DFT results

Compound & Space group & System & Method & Remark & Result \\
\hline
W on the Al site at the coincidence interface between Al$_3$Sc(111) and N-terminated TiN(111) & - & one solute per 0.87 nm² of interface, lattice-matched at 1:4 surface cells with a 0° twist, mismatch strain of -3.4% and -3.4% taken up by TiN & DFT-PBEsol & not checked against measurements; an idealized interface, with no sites tried inside the TiN; a lower, rearranged form isn't counted & segregation energy from a substitutional site in bulk Al3Sc (negative if bound) (most stable site) -0.13 eV \\
α-quartz GeO2 & P3121 & Al on Ge's site next to Al on Ge's site, charge -1, spin 1/2, about C1 symmetry, nucleus: Ge with 4 O at 1.70 to 1.75 Å, 4.35 Å from the atom with the most spin & PBEsol on HSE06 geometries & - & quadrupole coupling eQVzz/h of ⁷³Ge 26.0 MHz; net spin on the atom (in its Voronoi cell) 0.000 electrons \\
reaction NiCp(NO)* → Ni(cyclo[CCHCHCHCH])(NO)* + H* on Si-terminated NiSi2(111) precovered with 5.2 CH3 per nm² & - & simulation cell of 1.15 nm² in the surface plane & optB88-vdW//rev-vdW-DF2 & the same calculation in rev-vdW-DF2 missed its lab check on clean surfaces' barriers; it binds differently on the clean surface & energy of the transition state less that on the clean surface, both relative to the gas 0.77 eV \\
Hf$_{0.5}$Zr$_{0.5}$O$_2$:(Al,P) in the polar Pca2₁ phase, on 3.12% and 3.12% of cation sites respectively & - & 0 GPa, one Hf$_{15}$Zr$_{15}$AlPO$_{64}$ quasirandom supercell, spatially uniform +P to −P switching, tetragonal pathway & HSE06 on r²SCAN+rVV10 geometries & the tetragonal structure is distorted & theoretical band gap (at the transition state) 5.5 eV \\